Computed values

Task: estimate the DFT-r2SCAN result for WNb₂La₂SrO₁₂ in No. 15.
Answer: shear modulus 32 GPa and Young's modulus 87 GPa

Task: estimate the strained cells' levels (r2SCAN, without spin-orbit coupling) result for BiAu₃La₃Sb₃ in No. 5.
Answer: deformation potential constant for holes 0.9 eV